{"formula": "third intermediate in the aqueous oxidation of the Ge-Si bond of GeH(OH)2-SiH3 (a cluster model of SiGe) by H2O2 with F⁻", "case": "3 further explicit waters, etchant at 1 mol/L, its parts already together, multistep oxidation; at this point: with the bond broken and nothing in its place", "xc": "ωB97M-V/SMD//B3LYP-D4", "IAO partial charge of the central Ge [e]": 0.45, "q_IAO(leaving Si) [e]": 1.07}
{"formula": "fourth transition state in the aqueous cleavage of the Ge-Ge bond of Ge(OH)-Ge at a corner of a ten-atom cage cut from germanium and capped with H, as on a (111) face (a cluster model of germanium) by HF2⁻", "case": "3 further explicit waters, etchant at 1 mol/L, associative path; at this point: H transfer", "xc": "ωB97M-V/SMD//B3LYP-D4", "IAO partial charge of the central Ge [e]": 0.94, "q_IAO(leaving Ge) [e]": -0.19}
{"formula": "third intermediate in the aqueous cleavage of the Ge-Ge bond of Ge(OGeH3)3-GeH3 (a cluster model of germanium under its native oxide) by F⁻", "case": "3 further explicit waters, etchant at 1 mol/L, associative path; at this point: with the bond broken and a new group on the center", "xc": "ωB97M-V/SMD//B3LYP-D4", "IAO partial charge of the central Ge [e]": 1.73, "q_IAO(leaving Ge) [e]": -0.38, "Ge-F WBO (newly formed bond)": 0.45}